| Compound | Symmetry | Case | Theory | Remark | Result |
|---|---|---|---|---|---|
| Nb | Im-3m | vacancy of Nb, in the lowest form on its migration path | RPBE | the same calculation in PBEsol missed its lab check | relaxation volume -7.7 Å^3 |
| IGZO (InGaZnO4) | P2/m, no. 10 | W-vacancy pair (W_In–V_Zn), cation-ordered structure, lowest-energy configuration for each charge state | HSEsol | not checked against measurements | relaxation volume of the defect with charge +2, electron chemical potential at the VBM 0.4 Å^3; relaxation volume at charge +2, Fermi level at the bottom of the conduction band 7.6 Å^3 |
| diamond cubic silicon | Fd-3m, no. 227 | Al-C pair (Al_Si–C_i), lowest-energy structure taken separately for each charge | r²SCAN | - | relaxation volume of the defect with charge -1, electron chemical potential at the VBM 11.9 Å^3; relaxation volume at charge -1, Fermi level at the bottom of the conduction band 14.7 Å^3; biaxial strain coefficient of the defect formation energy ((001) plane, tensile positive), lowest value over all orientations, charge state -1, Fermi energy at the valence-band edge -178 meV/%; (dE_f/dε_∥)_max over orientations, (001) biaxial strain, tension positive, q = -1, E_F = E_VBM 85 meV/%; lowest slope of formation energy vs. tensile strain among defect orientations, uniaxial stress along [110], charge -1, Fermi level at the valence band maximum -124 meV/%; max. dE_f/dε over orientations (uniaxial stress ∥ [110], tensile ε > 0, q = -1, E_F = E_VBM) 97 meV/% |
| 4H-silicon carbide | P63mc, no. 186 | C interstitial, lowest-energy structure taken separately for each charge | DD-r2SCAN | not checked against measurements | relaxation volume of the defect with charge +2, electron chemical potential at the VBM 11.1 Å^3; relaxation volume at charge +2, Fermi level at the bottom of the conduction band 12.0 Å^3; slope of defect formation energy vs. (001) biaxial tensile strain, charge state +2, Fermi level at VBM -381 meV/%; lowest slope of formation energy vs. tensile strain among defect orientations, uniaxial stress along [100], charge +2, Fermi level at the valence band maximum -176 meV/%; max. dE_f/dε over orientations (uniaxial stress ∥ [100], tensile ε > 0, q = +2, E_F = E_VBM) -104 meV/% |
| β-Si3N4 | P63/m | B on Si's site next to O on N's site, in its lowest form at each charge | DD-r2SCAN | not checked against measurements | relaxation volume of the defect with charge 0 -4.3 Å^3; biaxial strain coefficient of the formation energy, (001) plane, tensile strain positive, charge state q = 0 18 meV/%; strain derivative of the defect formation energy for uniaxial stress along [100] (tensile strain positive), charge state 0, minimum over defect orientations -46 meV/%; rate of change of the formation energy with uniaxial-stress tensile strain along [100], q = 0, highest value over orientations 80 meV/% |
| zinc-blende Si0.5Ge0.5 | - | H-O pair (H_i–O_i), atomically ordered alloy, global-minimum geometry for each charge state q | r²SCAN | not checked against measurements | relaxation volume of the defect with charge +1, electron chemical potential at the VBM 16.8 Å^3; relaxation volume at charge +1, Fermi level at the bottom of the conduction band 14.0 Å^3; biaxial strain coefficient of the defect formation energy ((001) plane, tensile positive), lowest value over all orientations, charge state +1, Fermi energy at the valence-band edge -124 meV/%; (dE_f/dε_∥)_max over orientations, (001) biaxial strain, tension positive, q = +1, E_F = E_VBM -109 meV/%; lowest slope of formation energy vs. tensile strain among defect orientations, uniaxial stress along [110], charge +1, Fermi level at the valence band maximum -109 meV/%; max. dE_f/dε over orientations (uniaxial stress ∥ [110], tensile ε > 0, q = +1, E_F = E_VBM) -4 meV/% |
| bixbyite In2O3 | Ia-3 | Cu on In's site, in its lowest form at each charge | HSEsol | not checked against measurements | relaxation volume of the defect with charge -1, electron chemical potential at the VBM -3.2 Å^3; relaxation volume at charge -1, Fermi level at the bottom of the conduction band -8.7 Å^3 |
| wurtzite aluminum nitride | - | C-vacancy pair (C_N–V_Al), lowest-energy structure taken separately for each charge | HSE06 | not checked against measurements | relaxation volume of the defect with charge -2, electron chemical potential at the VBM 6.4 Å^3; relaxation volume at charge -2, Fermi level at the bottom of the conduction band -7.6 Å^3; slope of defect formation energy vs. (001) biaxial tensile strain, charge state -2, Fermi level at VBM -500 meV/%; first derivative of the defect formation energy with respect to tensile strain, [100] uniaxial stress, q = -2, Fermi level pinned at the top of the valence band -177 meV/% |
| theta-aluminum oxide | C2/m, no. 12 | Cu interstitial, minimum-energy geometry along the jump path | HSE06 | not checked against measurements | relaxation volume of the defect with charge +1, electron chemical potential at the VBM 11.9 Å^3; relaxation volume at charge +1, Fermi level at the bottom of the conduction band 19.2 Å^3 |
| zinc-blende gallium(III) arsenide | F-43m, no. 216 | substitutional F impurity at the As site, lowest-energy structure taken separately for each charge | DD-r2SCAN | - | relaxation volume of the defect with charge +2, electron chemical potential at the VBM 8.6 Å^3; relaxation volume at charge +2, Fermi level at the bottom of the conduction band 44.9 Å^3; biaxial strain coefficient of the defect formation energy ((001) plane, tensile positive), lowest value over all orientations, charge state +2, Fermi energy at the valence-band edge -68 meV/%; (dE_f/dε_∥)_max over orientations, (001) biaxial strain, tension positive, q = +2, E_F = E_VBM -2 meV/%; lowest slope of formation energy vs. tensile strain among defect orientations, uniaxial stress along [110], charge +2, Fermi level at the valence band maximum -44 meV/%; max. dE_f/dε over orientations (uniaxial stress ∥ [110], tensile ε > 0, q = +2, E_F = E_VBM) 42 meV/% |
| cobalt disilicide (CoSi2) | Fm-3m, no. 225 | silicon antisite on the cobalt site paired with cobalt interstitial, most stable configuration found | r²SCAN | - | relaxation volume V_rel calculated with a supercell of 96 lattice sites 12.2 Å^3; Bader net charge of the silicon atom in the antisite defect -0.44 e; Bader charge of the Co interstitial -0.50 e |
| monoclinic zirconium dioxide | - | Ge-O pair (Ge_Zr–O_i), lowest-energy structure taken separately for each charge | HSE06 | not checked against measurements | relaxation volume of the defect with charge 0 7.4 Å^3; biaxial strain coefficient of the formation energy, (001) plane, tensile strain positive, charge state q = 0 -9 meV/%; ∂E_form/∂ε for [100] uniaxial loading with free lateral relaxation, tensile strain positive, charge 0 25 meV/% |